{"compound": "a-SiCN:H with 21 at.% H (modeled as Si46N32C26H28)", "system": "one NO molecule, site: one cell's bottleneck, ring: 9 Si, 4 C, 5 N, center to nearest atom of undisturbed glass: 1.43 Å, shortest contact: N–H 1.84 Å", "method": "transition-state theory on r²SCAN+rVV10", "remark": "not checked against measurements; the glass is a bond-switching model; the search can miss sites where the gas takes an electron or reacts; for the intact gas, which may also react with the glass; uncertain by an order of magnitude or more; a real film may be far more permeable", "log10 of the permeability in mol/(m s Pa) (that cell's, dilute gas, 25 °C)": -47.7, "log10 of the permeability in mol/(m s Pa) (that cell's, dilute gas, 200 °C)": -35.9, "log10 of the permeability in mol/(m s Pa) (that cell's, dilute gas, 400 °C)": -29.9}
{"compound": "P-doped silica glass (PSG, atomic P/Si = 1/8, Si32P4O74 supercell)", "system": "one NO molecule", "method": "transition-state theory on PBE0-D3(BJ) on r²SCAN+rVV10 geometries", "remark": "not checked against measurements; the glass is a bond-switching model; the search can miss sites where the gas takes an electron or reacts; uncertain by an order of magnitude or more; a real film may be far more permeable", "log10 of the permeability in mol/(m s Pa) (dilute gas, 25 °C, median over 5 cells)": -28.4, "log10 of the permeability in mol/(m s Pa) (dilute gas, 200 °C, median over 5 cells)": -23.8, "log10 of the permeability in mol/(m s Pa) (dilute gas, 400 °C, median over 5 cells)": -21.3, "log10 of the permeability in mol/(m s Pa) (dilute gas, 900 °C, median over 5 cells)": -18.8}
{"compound": "SiO2 with an amorphous structure", "system": "one Ne atom", "method": "transition-state theory on PBE0-D3(BJ) on r²SCAN+rVV10 geometries", "remark": "not checked against measurements; a learned potential made the glass; uncertain by an order of magnitude or more", "log10 of the permeability in mol/(m s Pa) (dilute gas, 25 °C, median over 5 cells)": -20.6, "log10 of the permeability in mol/(m s Pa) (dilute gas, 200 °C, median over 5 cells)": -18.1, "log10 of the permeability in mol/(m s Pa) (dilute gas, 400 °C, median over 5 cells)": -16.7, "log10 of the permeability in mol/(m s Pa) (dilute gas, 900 °C, median over 5 cells)": -15.4}
{"compound": "organosilicate glass (SiCOH) with two methyl groups to three Si (modelled as Si27C18O45H54)", "system": "one HF molecule", "method": "transition-state theory on rev-vdW-DF2 on r²SCAN+rVV10 geometries", "remark": "not checked against measurements; the glass is a bond-switching model; uncertain by an order of magnitude or more; a real film may be far more permeable; in some cells what the saddle joins is unconfirmed, or a lower path may be missing, or the top is approximate, as no saddle converged, or the gas only turns or shifts at the saddle, or one of the path's saddles is unconfirmed, so the barrier may be too low", "log10 of the permeability in mol/(m s Pa) (dilute gas, 200 °C, median over 5 cells)": -12.1, "log10 of the permeability in mol/(m s Pa) (dilute gas, 400 °C, median over 5 cells)": -12.4}
{"compound": "amorphous SiOₓ with x = 1.5 (modelled as Si44O66)", "system": "one H2O molecule, at one cell's bottleneck, in a ring of 10 Si and 9 O atoms, centred 2.52 Å from the nearest atom of the undisturbed glass, closest contact H to O 1.76 Å", "method": "transition-state theory on r²SCAN+rVV10", "remark": "not checked against measurements; the glass is a bond-switching model; may hold only below about 10^2 Pa; uncertain by an order of magnitude or more; a real film may be far more permeable", "log10 of the permeability in mol/(m s Pa) (that cell's, dilute gas, 25 °C)": -13.1}
{"compound": "Si4O5N2 with an amorphous structure", "system": "one NH3 molecule", "method": "transition-state theory on r²SCAN+rVV10", "remark": "not checked against measurements; a learned potential made the glass; uncertain by an order of magnitude or more; a real film may be far more permeable; in some cells a lower path may be missing, or one of the path's saddles is unconfirmed, so the barrier may be too low", "log10 of the permeability in mol/(m s Pa) (dilute gas, 200 °C, median over 5 cells)": -27.0, "log10 of the permeability in mol/(m s Pa) (dilute gas, 400 °C, median over 5 cells)": -23.6, "log10 of the permeability in mol/(m s Pa) (dilute gas, 900 °C, median over 5 cells)": -20.1}
{"compound": "HfSiO4 with an amorphous structure", "system": "one H2O molecule, bottleneck geometry for a single cell: centre to nearest atom of the empty glass 2.25 Å, ring composition 7 Si and 7 O, shortest guest–glass separation H···O 2.01 Å", "method": "transition-state theory on r²SCAN+rVV10", "remark": "not checked against measurements; a learned potential made the glass; for the intact gas, which may also react with the glass; one of the path's saddles is unconfirmed, so the barrier may be too low; a lower path may be missing; uncertain by an order of magnitude or more; a real film may be far more permeable", "log10 of the permeability in mol/(m s Pa) (that cell's, dilute gas, 200 °C)": -16.1, "log10 of the permeability in mol/(m s Pa) (that cell's, dilute gas, 400 °C)": -15.9, "log10 of the permeability in mol/(m s Pa) (that cell's, dilute gas, 900 °C)": -15.5}
{"compound": "TiSi2O6 with an amorphous structure", "system": "one H2 molecule", "method": "transition-state theory on r²SCAN+rVV10", "remark": "not checked against measurements; a learned potential made the glass; uncertain by an order of magnitude or more; a real film may be far more permeable", "log10 of the permeability in mol/(m s Pa) (dilute gas, 25 °C, median over 5 cells)": -20.4, "log10 of the permeability in mol/(m s Pa) (dilute gas, 200 °C, median over 5 cells)": -17.6, "log10 of the permeability in mol/(m s Pa) (dilute gas, 400 °C, median over 5 cells)": -16.2, "log10 of the permeability in mol/(m s Pa) (dilute gas, 900 °C, median over 5 cells)": -14.7}
{"compound": "borophosphosilicate glass (Si28B6P4O75, B:P:Si = 3:2:14)", "system": "one Ne atom", "method": "transition-state theory on r²SCAN+rVV10", "remark": "not checked against measurements; the glass is a bond-switching model; uncertain by an order of magnitude or more; a real film may be far more permeable; in some cells the top is approximate, as no saddle converged", "log10 of the permeability in mol/(m s Pa) (dilute gas, 25 °C, median over 5 cells)": -17.4, "log10 of the permeability in mol/(m s Pa) (dilute gas, 200 °C, median over 5 cells)": -15.9, "log10 of the permeability in mol/(m s Pa) (dilute gas, 400 °C, median over 5 cells)": -15.2, "log10 of the permeability in mol/(m s Pa) (dilute gas, 900 °C, median over 5 cells)": -14.4}
{"compound": "organosilicate glass (SiCOH) with 25% of its bridges as Si-CH2-Si (Si32C16O48H32 model)", "system": "one triplet O2 molecule", "method": "transition-state theory on rev-vdW-DF2 on r²SCAN+rVV10 geometries", "remark": "not checked against measurements; the glass is a bond-switching model; the search can miss sites where the gas takes an electron or reacts; uncertain by an order of magnitude or more; a real film may be far more permeable", "log10 of the permeability in mol/(m s Pa) (dilute gas, 25 °C, median over 5 cells)": -24.8, "log10 of the permeability in mol/(m s Pa) (dilute gas, 200 °C, median over 5 cells)": -21.0, "log10 of the permeability in mol/(m s Pa) (dilute gas, 400 °C, median over 5 cells)": -19.0}
{"compound": "a-SiC:H with 42 at.% H (modeled as Si40C44H60)", "system": "one Xe atom, diffusion bottleneck in one simulation cell, ring of 14 Si + 11 C, center 1.14 Å from the nearest unperturbed host atom, closest contact d(Xe–H) = 2.35 Å", "method": "transition-state theory on r²SCAN+rVV10", "remark": "not checked against measurements; the glass is a bond-switching model; uncertain by an order of magnitude or more; a real film may be far more permeable", "log10 of the permeability in mol/(m s Pa) (that cell's, dilute gas, 25 °C)": -89.8, "log10 of the permeability in mol/(m s Pa) (that cell's, dilute gas, 200 °C)": -62.0, "log10 of the permeability in mol/(m s Pa) (that cell's, dilute gas, 400 °C)": -47.9}
{"compound": "amorphous SiBCN with 8 at.% H (Si28B24N54C8H10 model)", "system": "one NH3 molecule, closest guest–host pair H···N at 1.93 Å, in one cell's bottleneck centred 1.47 Å from the nearest atom of the glass without the guest", "method": "transition-state theory on r²SCAN+rVV10", "remark": "not checked against measurements; the glass is a bond-switching model; may hold only below about 10^-8 Pa; for the intact gas, which may also react with the glass; the gas only turns or shifts at the saddle; counted from a lower form of the glass; a lower path may be missing; uncertain by an order of magnitude or more; a real film may be far more permeable", "log10 of the permeability in mol/(m s Pa) (that cell's, dilute gas, 25 °C)": -58.1}